1. C dangling bond (backed by three Si) with added OH near the interface of Al2O3 on 4H-SiC(0001), 1.0 Å into the 4H-SiC from interface 2, the C face, (000-1), of 4H-SiC against Al2O3: HISS (remark: one site in one model; the site was built around H, so may be tight; a lower structure may be missing; its depth differs with its charge; not checked against measurements) binding energy (positive if bound) relative to a free OH radical (charge 0 before and after) 3.56 eV, binding energy (positive if bound) relative to a free OH radical (Fermi level at the VBM of 4H-SiC) 3.56 eV
2. wurtzite gallium mononitride (space group P6₃mc, no. 186), pair made of a vacancy on the Ga sublattice and Al substituting for Ga, net spin 1 μB at charge -2 and 0 μB at charge -3: HISS (remark: such values missed their lab check) relaxation energy (charge -2, from the geometry of charge -3) 0.70 eV, Huang Rhys factor (charge -2, from the geometry of charge -3) 15, effective phonon energy (charge -2, along the -2/-3 configuration coordinate) 40 meV, relaxation energy (charge -3, from the geometry of charge -2) 0.74 eV, Huang Rhys factor (charge -3, from the geometry of charge -2) 15, effective phonon energy (charge -3, along the -2/-3 configuration coordinate) 44 meV
3. gas-phase formation of Nb(CH₃O)₂Cl₃ and HCl from Nb(CH₃O)Cl₄ and CH₃OH by protonolysis: transition-state theory with Eckart tunneling on PBE0-D3(BJ)//ωB97X-D3(BJ) (remark: the same calculation in ωB97M-V missed its lab check on rates; overstated, as the saddle lies below the reactants) log10 of the rate constant in cm³ molecule⁻¹ s⁻¹ (100 °C, high-pressure limit) -14.1, log10 of the rate constant in cm³ molecule⁻¹ s⁻¹ (200 °C, high-pressure limit) -14.2, log10 of the rate constant in cm³ molecule⁻¹ s⁻¹ (300 °C, high-pressure limit) -14.2, log10 of the rate constant in cm³ molecule⁻¹ s⁻¹ (400 °C, high-pressure limit) -14.2
4. H interstitial in amorphous In-Ga-Zn-O (In:Ga:Zn = 2:1:2), 161-atom sample no. 7, Fermi level at the conduction band minimum, against ½H2: HSE06 (relaxed in HSE06) (remark: a learned potential made the glass; the activation energy is too high, to judge by measurements) lowest formation energy plus long-range migration barrier (charge +1) 0.02 eV
5. interstitial F at the coherent interface of C54 TiSi2(001) with O-terminated α-quartz SiO2(0001), one solute atom per 0.59 nm², matched at 1:1 surface cells, rotated by 0.1°, SiO2 strained by -2.9% and -3.4%, with a the shortest axis and c the longest: DFT (PBEsol) (remark: the same calculation in r2SCAN missed its lab check; an idealized interface, with no sites tried inside the SiO2; the fracture surfaces are metastable; the conductor would break within itself first; the bare oxygen-rich face may have a lower form) Rice-Wang change in the work of separation per solute atom (negative if embrittling) (solute on the TiSi2 fracture surface) -1.87 eV
6. amorphous In-Zn mixed oxide with a molar In-to-Zn ratio of 2:1, In atom (bonded to 6 O; 3.62 Å from the defect) at interstitial H (charge -1; as H on metal; nearest metals In at 1.8 Å, In at 2.0 Å, Zn at 2.9 Å, Zn at 3.1 Å and In at 3.4 Å): HSE06 on r2SCAN geometries (remark: such values missed their lab check, which had only other elements; a learned potential made the glass; usually not the lowest form at this charge) quadrupole coupling C_Q of ¹¹⁵In -202 MHz
7. subsurface boron occupying an interstitial position in Si-terminated NbSi₂(10-12), 1.0 B atoms/nm², most stable site up to 2.15 Å deep: BEEF-vdW on rescaled rev-vdW-DF2 geometries (remark: the same calculation in rev-vdW-DF2 missed its lab check on pure metals) absorption energy (B taken from gaseous BH3 minus 3/2 H2, negative if exothermic) -0.83 eV, energy relative to B on the surface 0.18 eV
8. fluorinated (-111) facet of m-HfO₂ carrying 18.3 F per nm², one impact of a neutral 50 eV Ne atom, incident along the normal, aimed at a point 0.1 Å from the highest Hf atom, on a line that passes 0.54 Å from F 1.8 Å above the top and 0.10 Å from Hf at the top, slab at 0 K, depths below the host's highest atom, negative above it: r2SCAN molecular dynamics (remark: one trajectory, not a mean) kinetic energy of the slab (at 263.6 fs) 10.19 eV